Task: estimate the r²SCAN+SOC result for a Ru-for-Ir substitution (Ru_Ir) (site 1 of 3) in monoclinic Ir3PtGe4 in #6 (1/12 substitution) (remark: doubtful: it includes the strain energy of another functional's geometry).
Answer: ΔE_sub 0.4 eV

Q: What does rev-vdW-DF2 give for a Sb-for-Se substitution (Sb_Se) (next to 2 Ta and 1 Zr) in triclinic Zr2TaSe6 in #2 (1/24 substitution) (remark: doubtful: it includes the strain energy of another functional's geometry)?
A: The ΔE_sub is 1.9 eV.